Compound & Case & Functional & Remark & Result \\
\hline
the reaction CO2* → CO* + O* on Mo(321) precovered with 9.0 CO per nm² & 1.11 nm² cell & harmonic transition-state theory on rev-vdW-DF2 & this method missed its lab check on clean surfaces' barriers; the surface itself rearranges; the layer rearranges into a lower form than its reference; the layer rearranges into a higher form than its reference, and a lower one may exist; the layer has a lower arrangement that the search missed; the barrier may be far too high, as the path may not begin at the reactant's lowest pose; the search may have missed a lower arrangement of the layer & log10 of the backward rate constant in s⁻¹ (300 °C, per site at unit coverages) 0.4 \\
the reaction H2* → 2 H* on Ru(10-15) precovered with 1.2 cymene per nm² & 1.69 nm² cell, cymene: p-cymene & harmonic transition-state theory on optB88-vdW//rev-vdW-DF2 & the same calculation in rev-vdW-DF2 missed its lab check on clean surfaces' barriers & log10 of the backward rate constant in s⁻¹ (300 °C, per site at unit coverages) 4.3; log10 of the reaction probability per collision from the gas (300 °C, if the layer doesn't block it) 0.0 \\
the reaction Ir(Cp)* → Ir(cyclo[CCHCHCHCH])* + H* on Ir(100) & - & harmonic transition-state theory on r2SCAN+rVV10//rev-vdW-DF2 & the same calculation in rev-vdW-DF2 missed its lab check on barriers; an adsorbate's ring lies on the surface, and has nearly left its metal & log10 of the backward rate constant in s⁻¹ (300 °C, per site at unit coverages) 2.3 \\
the reaction RhO(Cp)* → Rh(Cp)* + O* on Rh(100) & - & harmonic transition-state theory on RPBE//rev-vdW-DF2 & the barrier may be far too high, as the path may not begin at the reactant's lowest pose & log10 of the backward rate constant in s⁻¹ (300 °C, per site at unit coverages) 0.6 \\
H$_2$O* + F* → HF* + OH* step on the (101) facet of θ-phase CuAl$_2$ with Al/Cu termination & - & harmonic transition-state theory on RPBE//rev-vdW-DF2 & - & log10 of the backward rate constant in s⁻¹ (300 °C, per site at unit coverages) 13.1 \\
decomposition of Si$_2$Cl$_6$* into SiCl$_2$SiCl$_3$* and Cl* over Ni/Si-terminated NiSi(010) (lattice constants ordered b < a < c) & - & harmonic transition-state theory on RPBE//rev-vdW-DF2 & DFT didn't follow the whole path & log10 of the backward rate constant in s⁻¹ (300 °C, per site at unit coverages) -1.2; log10 of the reaction probability per collision from the gas (300 °C) -17.1 \\
the reaction SiH2Cl2* → SiH2Cl* + Cl* on Co/Si-terminated CoSi(100) precovered with 1.9 (EtCp) per nm² & 1.56 nm² cell & harmonic transition-state theory on rev-vdW-DF2 & this method missed its lab check on clean surfaces' barriers; the barrier may be too high, as the path starts above the reactants' lowest state & log10 of the backward rate constant in s⁻¹ (300 °C, per site at unit coverages) 5.4; log10 of the reaction probability per collision from the gas (300 °C, if the layer doesn't block it) 0.0 \\
splitting of surface-bound WO$_2$Cl$_2$ into adsorbed WO$_2$Cl and one chlorine adatom on the silicon-terminated (112) face of tetragonal WSi$_2$ precovered with 12.9 oxygen atoms per square nanometer & 1.24 nm² cell & harmonic transition-state theory on RPBE//rev-vdW-DF2 & the surface itself rearranges; the layer rearranges into a higher form than its reference, and a lower one may exist; may include a further rebuilding of the surface & log10 of the backward rate constant in s⁻¹ (300 °C, per site at unit coverages) -1.3 \\
CHC(ads) → CH(ads) + C(ads) on mixed-terminated (Si/Ti) Ti$_5$Si$_3$(0001) & - & harmonic transition-state theory on rev-vdW-DF2 & this method missed its lab check on barriers; the program warned about an electronic state; an adsorbed atom has sunk below the surface & log10 of the backward rate constant in s⁻¹ (300 °C, per site at unit coverages) -21.7 \\
dissociation of adsorbed SiH$_2$Cl$_2$ into adsorbed SiH$_2$Cl and Cl on the Si-terminated C54-TiSi$_2$(111) surface precovered with 10.3 CH$_3$/nm² & 1.36 nm² cell & harmonic transition-state theory on rev-vdW-DF2 & this method missed its lab check on clean surfaces' barriers; the surface itself rearranges; the layer rearranges into a higher form than its reference, and a lower one may exist; an adsorbed state may be short-lived; the layer has a lower arrangement that the search missed; the layer rearranges into a lower form than its reference; may include a further rebuilding of the surface; the barrier may be too low, as DFT didn't follow the whole path; may be too fast, as any rise to the separated fragments isn't counted & log10 of the backward rate constant in s⁻¹ (300 °C, per site at unit coverages) 3.0 \\
reaction Al(C2H5)2(EtCp)* → Al(C2H5)2* + (EtCp)* on Al-terminated NiAl(100) & - & harmonic transition-state theory on rev-vdW-DF2 & this method missed its lab check on barriers & log10 of the backward rate constant in s⁻¹ (300 °C, per site at unit coverages) 0.5; log10 of the reaction probability per collision from the gas (300 °C) 0.0 \\